1. [Cd(C4H4O6)(OH)(H2O)2]⁻ in aqueous solution, distorted octahedral, singlet, ligand bound by 2 alcohol OH and 1 carboxyl O, protonated at coordinated alcohol O ×2; ligand, in any protonation state: L-tartrate: ωB97M-V/SMD//B3LYP-D4 with no outer waters intrinsic atomic orbital charge on Cd 1.56 e, intrinsic atomic orbital charge on the L-tartrate ligand -1.77 e, mean intrinsic atomic orbital charge per water ligand 0.02 e, intrinsic atomic orbital charge on the hydroxide ligand -0.83 e, intrinsic atomic orbital charge on the most positive H 0.429 e